Calculated properties

r2SCAN gives GaPtZr (No. 62) a bulk modulus of 168 GPa. r2SCAN gives Ga4PtSc (No. 63) a bulk modulus of 107 GPa. r2SCAN predicts that BIrV (No. 62) has a bulk modulus of 302 GPa. r2SCAN predicts that B2FeNi (No. 26) (without spin polarization) has a bulk modulus of 312 GPa. r2SCAN gives GdSiTi (No. 129) a bulk modulus of 87 GPa. r2SCAN predicts that Li2ZrSb2 (P-3m1) has a bulk modulus of 48 GPa. r2SCAN+rVV10 predicts that Ag5Au3Hg4P8 (P2/m) has a bulk modulus of 72 GPa. r2SCAN predicts that NaY3Zr2C4 (R-3m) has a bulk modulus of 61 GPa.